DFT results

| Compound | Space group | Functional | Remark | Net moment [μB per atom] |
|---|---|---|---|---|
| CoZrP | Pnma | DFT-PBE | - | 0.00 |
| TcLi2Br6 | R-3 | r2SCAN+rVV10 | - | 0.00 |
| Ni2ZnF6 | P42/mnm | DFT-r2SCAN | - | 0.00 |
| Ho2TeS2 | Immm | r2SCAN+rVV10 | 4f moments left out | 0.00 |
| full-Heusler Ga2RhLi | - | DFT-PBE | - | 0.00 |
| Ni3Te2 | P21/m | DFT-PBE | - | 0.00 |
| VAlNaO4 | Cmc21 | DFT-r2SCAN | - | 0.00 |
| Co2MnSc | Fm-3m | DFT-r2SCAN | - | 1.11 |
| RhLiK2Cl6 | P-3m1 | r2SCAN+rVV10 | - | 0.00 |
| Fe4HfSi3 | R-3m | DFT-PBE | - | 0.00 |
| MoSi | P4/nmm | DFT-r2SCAN | - | 0.00 |
| CrRbS2 | R-3m | DFT-r2SCAN | the magnetic order is undecided | 0.75 |